ωB97M-V//ωB97X-D3(BJ) run on gas-phase electron-impact dissociative ionization of AsH2(hmds) to AsH2⁺ + hmds, with 2 electrons outgoing, hmds: bis(trimethylsilyl)amido (remark: not checked against measurements) finished: thermochemical threshold energy at 0 K = 12.21 eV
r2SCAN run on Ga2O3 (amorphous), Ga atom (bonded to 4 O; 3.41 Å from the defect) at interstitial H (charge -1; as a hydroxyl; nearest metals Ga at 2.4 Å, Ga at 2.5 Å, Ga at 2.8 Å, Ga at 3.0 Å and Ga at 3.0 Å) (remark: such values missed their lab check; a learned potential made the glass; metals trap two of the electrons; includes a lasting rearrangement of the glass) finished: quadrupole coupling C_Q of ⁷¹Ga = 9.1 MHz, field-gradient asymmetry η = 0.25
r²SCAN+rVV10 run on H-saturated Si(100)-2×1 (two H per dimer, one on each Si), band of the Si-H stretch of SiH bonded to three Si (one mode per cell) at the reacting site before the step Si-H* + B2H6 → Si-B2H5* + H2, simulation cell of 1.2 nm² finished: mean length of the stretching bonds = 1.493 Å, Cartesian force constant between the bond's two atoms (along the bond) = 16.1 eV/Å²
HSE06 ΔSCF on r²SCAN+rVV10 geometries run on hydroxylated anatase TiO2(001) surface (4.7 terminal OH/nm²), C atom (bonded to 2 H and 2 C) of intact adsorbed Si(nPr)(OMe)3, adsorption density 0.78 nm⁻² (remark: not checked against measurements; the real surface's full reconstruction is left out) finished: core-level C 1s binding-energy shift (relative to C bonded to 2 H and 2 C in gaseous Si(nPr)(OMe)3) = -0.52 eV
RPBE//r²SCAN+rVV10 run on clean AlN(10-10), reaction Ga(CH3)3(g) → Ga(CH3)2* + CH3* (dissociative adsorption; Ga(CH3)2 goes to the N atom and CH3 to the Al atom) at two top atoms that face each other across a trough (bare Al and bare N), 1.23 nm² cell (remark: r2SCAN+rVV10 missed its lab check on barriers; a higher saddle may lie on the way; the saddle covers only a later part of the step; the saddle may be that of another motion) finished: activation barrier (from the start of the path) = 0.06 eV, transition-state energy (relative to the separated reactants) = -0.70 eV
PBEsol ΔSCF on r²SCAN+rVV10 geometries run on bare W(110) surface, Si atom (bonded to H, and to 3 W of the surface) of intact adsorbed Si2H6, adsorption density 0.88 nm⁻² (remark: its lab check passed, but had no case like this; partly dissociated, with a bond stretched by over 18%; at best metastable, as a reacted form is lower) finished: core-level Si 2p3/2 binding energy (from the Fermi level, calibrated to one measured line) = 100.03 eV
rev-vdW-DF2 run on bare monoclinic ZrO2(-111) substrate, ordered monolayer of the thiol C11H22S (R-SH → RS* + H*, R = undec-10-enyl, H* on a surface anion) (remark: this kind of calculation missed its lab check; at one density or more, protons moved, so the layer isn't quite the equation's product) finished: packing density with the lowest energy per molecule (out of 2.25 and 4.51) = 2.25 molecules/nm²
r²SCAN+rVV10 on r²SCAN geometries run on CdSe in F-43m, cleavage along the (100) plane, cleaved with a step, in-plane cell dimensions 6.13 × 6.13 Å (remark: not checked against measurements; may depend on the slab's thickness) finished: relaxed work of separation (both faces together, for the lowest structure found in r2SCAN) = 1.131 J/m²
RPBE//rev-vdW-DF2 run on TiSi2(131) surface step SiI3CH3(ad) → SiI2CH3(ad) + I(ad) (Strukturbericht C54, Si/Ti-terminated, cell edges a < b < c) (remark: it probably has a faster way to split; further bonds break past the saddle) finished: energy of the transition state relative to the gas-phase reactant = -0.89 eV
transition-state theory with Eckart tunneling on ωB97M-V//ωB97X-D3(BJ) run on metathesis reaction MoO2I2 + Al(C2H5)3 → MoO2(C2H5)I + Al(C2H5)2I in the gas phase (remark: not checked against measurements; overstated, as the saddle lies below the reactants) finished: log10 of the reaction probability per collision (100 °C, high-pressure limit) = -2.7, log10 of the reaction probability per collision (200 °C, high-pressure limit) = -3.7, log10 of the reaction probability per collision (300 °C, high-pressure limit) = -4.3, log10 of the reaction probability per collision (400 °C, high-pressure limit) = -4.7
ωB97M-V/SMD//B3LYP-D4 run on the aqueous cleavage of the Si-O bond of Si(OH)2F-OH by water, 3 further explicit waters, in pure water, associative path (remark: this method missed its lab check) finished: electronic energy of the third intermediate relative to the separated reactants (adduct) = -32.6 kJ/mol, electronic energy of the fourth transition state relative to the separated reactants (Si-O breaks) = -21.9 kJ/mol, electronic energy of the product complex relative to the separated reactants = -45.6 kJ/mol
DD-PBE0 on r²SCAN geometries run on interstitial Pb atom in organosilicate glass (SiCOH) with 25% CH2 bridges, in charge state 0, mean value across supercells (remark: not checked against measurements; the glass is a bond-switching model; a lower path may be missing) finished: barrier to migrate 10 Å from its lowest site = 2.09 eV
r2SCAN run on 2H-WSe2, pair made of a selenium vacancy and a nitrogen atom occupying a selenium lattice site, 2H polytype, at the measured lattice, charge -1, C1 symmetry, local vibrational mode: the highest of 4 (remark: the ground state's spin is unsure) finished: share of the mode's kinetic energy (on the defect's N) = 0.97, share of the mode's kinetic energy (on a W 2.01 Å from the defect's N) = 0.02, angle of the motion from the c axis (for the defect's N) = 74 degrees
LDA on r²SCAN+rVV10 geometries run on a shorted capacitor of polar (Pca21) ZrO2 (001) between Ru(0001) electrodes, 8 cation planes thick, hcp Ru strained to fit the film, abrupt single-domain model, polarization counted from cubic fluorite (remark: not checked against measurements; the electrode is strained by up to 5.5%) finished: out-of-plane electric field in the film (negative if it opposes the polarization) = 2.5 MV/cm
HSE06-D3(BJ)//r²SCAN+rVV10 run on adsorbate-free wurtzite-type ZnO(10-10), etch step *ZnBr + *O + HBr(g) → *ZnBr-Br + *O-H, where Br is shared with Zn (HBr splitting its H-Br bond; once the site has reacted with 1 HBr), in-plane cell area of 1.34 nm² (remark: not checked against measurements) finished: reaction energy (from the separated reactants to the product) = -2.30 eV
TASK on r²SCAN geometries run on InAs (F-43m) with Pb on 1.56% of the In sites (2.8×10²⁰ cm⁻³), periodic array of neutral dopants, at the undoped r2SCAN+rVV10 lattice, no spin-orbit coupling (remark: not checked against measurements; dopant states pin the Fermi level, so the carrier count is an estimate) finished: shift on doping of the lowest level into which the conduction band edge splits (majority spin) = -0.208 eV, spectral weight of the lowest level into which the conduction band edge splits (majority spin) = 68 %, shift on doping of the second-lowest level into which the conduction band edge splits (majority spin) = 0.310 eV, spectral weight of the second-lowest level into which the conduction band edge splits (majority spin) = 31 %
HSE06 run on rhombohedral AlLaO3, strontium atom occupying a lanthanum lattice site, global-minimum configuration found for each charge state (remark: rough, as the host's stress is far from linear; the supercell may bias an open shell's anisotropy; not checked against measurements) finished: change in formation energy at a hydrostatic volume change of -1.5% (charge +1, Fermi level at the valence band top) = 23 meV, change in formation energy at a hydrostatic volume change of +1.5% (charge +1, Fermi level at the valence band top) = -28 meV, change in formation energy at +2% biaxial strain in the (001) plane (charge +1, Fermi level at the valence band top) = -100 meV, change in formation energy at -1% strain under uniaxial stress along [100] in the most favourable orientation (charge +1, Fermi level at the valence band top) = 55 meV, change in formation energy at +1% strain under uniaxial stress along [100] in the most favourable orientation (charge +1, Fermi level at the valence band top) = 19 meV
HSE06 ΔSCF on r²SCAN+rVV10 geometries run on amorphous Ta2O5 with 4.7 OH per nm², Ta atom (in C12H29N3Ta; bonded to 3 N, and to 2 O of the surface) of the adsorbed product of the step O-H* + Ta(NtBu)(NEt2)3 → O-Ta(NtBu)(NEt2)2* + HNEt2, coverage 0.79 per nm² (remark: not checked against measurements; one small patch, and a learned potential made the glass; the surface is metastable, as it has a lower form; the product may have lower forms; less sure for a transition metal in a compound) finished: core-level Ta 4f7/2 binding-energy shift (relative to Ta bonded to 4 N in gaseous Ta(NtBu)(NEt2)3) = -0.48 eV
r²SCAN+rVV10 run on amorphous phase of Nb2O5, reaction Nb-O + H2 → Nb-H + H-O of one molecule with one Nb-O bond, at one 1.88 Å bond picked for a low transition state and for a low product, with the attacked Nb bonded to 5 O, and the leaving O to 2 Nb at an angle of 99° to the bond, at the transition state (remark: a learned potential made the glass; reducing the cations instead may be far more favourable; the attacked bond doesn't fully break) finished: Bader charge of the attacked Nb = 2.68 e, Bader charge of the leaving O = -1.12 e, Bader charge of the molecule's attacking H = -0.35 e, Bader charge of the transferred H = 0.40 e
LAK on r²SCAN geometries run on Zn2SnO4 (P4122) with Mo at 3.1×10²¹ cm⁻³ on 12.5% of Zn sites, periodic neutral impurity centers, 6 O in the first coordination shell, pristine r2SCAN lattice vectors, non-SOC calculation (remark: not checked against measurements) finished: Fermi level above the conduction band edge (undoped host with as many electrons in jellium) = 1.916 eV
ωB97M-V//ωB97X-D3(BJ) run on protolytic elimination of CH3CHCH2 from Rh(CH2CHCH2)3 + CH3SH to form Rh(CH2CHCH2)2(CH3S) in the gas phase (remark: this method missed its lab check on activation energies) finished: activation enthalpy at 298 K (from separated reactants, singlet path) = 28.6 kJ/mol
PBEsol ΔSCF on r²SCAN+rVV10 geometries run on bare NiAl(110) surface, F atom (in C4F4; bonded to C; F-C 1.37 Å; one of 2 alike) of reacted hexafluorobutadiene (split into 2 × F (on Al) and C4F4 (on Al and Ni)), adsorption density 1.08 nm⁻² (remark: not checked against measurements; other products may be lower) finished: core-level F 1s binding-energy shift (relative to F bonded to C in gaseous C4F6, a weighted mean over 6 such atoms, after adding the adsorbate-free surface's work function) = -3.72 eV
LAK on r²SCAN geometries run on amorphous multicomponent oxide with In, Ga and Zn cations in a mole ratio of 10:1:1, In atom (bonded to 6 O at 2.13 to 2.36 Å), pristine, quenched model 5 (remark: such values missed their lab check, which had only other elements; a learned potential made the glass) finished: quadrupole coupling C_Q of ¹¹⁵In = -135 MHz
HSE06 on r²SCAN geometries run on amorphous multicomponent oxide with In, Ga and Zn cations in a mole ratio of 2:3:1, O atom (neighbours Zn at 1.96 Å (which has 4 O), In at 2.11 Å (5 O), In at 2.23 Å (6 O), In at 2.46 Å (5 O); 2.14 Å from the defect) at an O vacancy (charge +2; the missing O was bonded to 2 In and 1 Ga; nearest metals In at 1.7 Å, Ga at 2.1 Å, In at 2.5 Å, Ga at 2.8 Å and Zn at 3.0 Å) (remark: such values missed their lab check; a learned potential made the glass; includes a lasting rearrangement of the glass; the sign means little, as η is near 1) finished: quadrupole coupling C_Q of ¹⁷O = -1.59 MHz, field-gradient asymmetry η = 0.73
r2SCAN run on In-Ga-O in the amorphous phase (In:Ga at. ratio 1:1), O atom (bonded to 2 In and 1 Ga; 2.51 Å from the defect) at an O vacancy (charge 0; the missing O was bonded to 1 In and 2 Ga; nearest metals Ga at 1.5 Å, Ga at 1.7 Å, In at 2.3 Å, In at 3.5 Å and In at 3.6 Å) (remark: such values missed their lab check; a learned potential made the glass) finished: quadrupole coupling C_Q of ¹⁷O = 5.59 MHz, field-gradient asymmetry η = 0.21
HSE06 on r²SCAN geometries run on Ga-Zn-O in the amorphous phase (Ga:Zn at. ratio 5:1), Ga atom (neighbours O at 1.82, 1.84 and 1.85 Å; H at 1.62 Å; nearest metal Ga at 3.11 Å; 1.62 Å from the defect) at an O vacancy holding one H (charge -1; as H on metal; the missing O was bonded to 3 Ga; nearest metals Ga at 1.8 Å, Ga at 1.8 Å, Ga at 2.5 Å, Ga at 3.4 Å and Ga at 3.7 Å) (remark: such values missed their lab check; a learned potential made the glass; metals trap two of the electrons) finished: quadrupole coupling C_Q of ⁷¹Ga = -12.9 MHz, field-gradient asymmetry η = 0.36
PBE0-D3(BJ) on r²SCAN+rVV10 geometries run on amorphous phase of La2O3, reaction La-O + HCl → La-Cl + H-O of one molecule with one La-O bond, single representative site, r(La–O) = 2.46 Å, 7 O on the attacked La, 4 La on the leaving O, angles to the bond 104°/106°/135° (remark: the same calculation in r2SCAN+rVV10 missed its lab check on reaction energies; a learned potential made the glass; other bonds change too; the search is unsure in glasses with a metal; the molecule falls apart with no barrier; the attacked bond doesn't fully break; includes a lasting rearrangement of the glass) finished: reaction energy (from the free gas and the empty glass, negative if favourable) = -1.71 eV
transition-state theory on HSE06-D3(BJ)//r²SCAN+rVV10 run on SiO2(101) (α-cristobalite, 4.9 single silanols/nm²), reaction O-SiH2(SiH3)* + H2O → O-SiH2(OH)* + SiH4 (co-reactant's ligand exchange; following O-H* + Si3H8 → O-SiH2(SiH3)* + SiH4; the grafted Si is bonded to one O of the surface), simulation cell of area 1.63 nm² (remark: r2SCAN+rVV10 missed its lab check on barriers) finished: log10 of the rate constant of crossing the barrier in s⁻¹ (from the adsorbed state, 300 °C) = -1.7, log10 of the rate constant of crossing the barrier in s⁻¹ (from the adsorbed state, 400 °C) = 0.2
r2SCAN run on CaF2 in Fm-3m, interstitial chromium (Cr_i) diffusion, path: the lowest for long-range travel, charge +3 (remark: the supercell may bias an open shell's anisotropy; not checked against measurements) finished: slope of the migration barrier with tensile biaxial strain in the (001) plane (minimum over orientations) = -80 meV/%, slope of the migration barrier with tensile biaxial strain in the (001) plane (maximum over orientations) = 2 meV/%, slope of the migration barrier with tensile strain under uniaxial stress along [110] (minimum over orientations) = -96 meV/%, slope of the migration barrier with tensile strain under uniaxial stress along [110] (maximum over orientations) = 59 meV/%
HSE06 run on regular Ge-Ge bond with added H and OH near the interface of GeO2 on Ge(001), Ge side of interface 1, d = 1.1 Å (remark: one site in one model; a lower structure may be missing; not checked against measurements) finished: binding energy (positive if bound) relative to a free H atom and a free OH radical (charge 0 before and after) = 4.76 eV, binding energy (positive if bound) relative to a free H atom and a free OH radical (Fermi level at the VBM of Ge) = 4.76 eV, binding energy (positive if bound) relative to a free H atom and a free OH radical (Fermi level at mid-gap of Ge) = 4.76 eV, binding energy (positive if bound) relative to a free H atom and a free OH radical (Fermi level at the CBM of Ge) = 4.76 eV
HSE06 ΔSCF on r²SCAN geometries run on amorphous multicomponent oxide with In, Ga and Zn cations in a mole ratio of 1:4:1, hydroxyl's O at interstitial H (charge -1; with two electrons trapped on metals) (remark: a learned potential made the glass; without the cell's charged background, about 0.2 eV higher per unit of positive charge; some sites may ionize in a larger cell; some sites aren't minima in HSE06; most sites include a lasting rearrangement of the glass; most sites are probably less stable than at charge +1) finished: core-level O 1s binding-energy shift (relative to its element's mean in the defect-free film, mean over the 4 sites where it's bonded to 1 In, 1 Ga and 1 Zn) = 0.97 eV
r²SCAN+rVV10//rev-vdW-DF2 run on c-[CCCHCHCH]* → CCHCHCHC* on Pt(111) (remark: not checked against measurements) finished: reaction energy (each species adsorbed separately) = -1.52 eV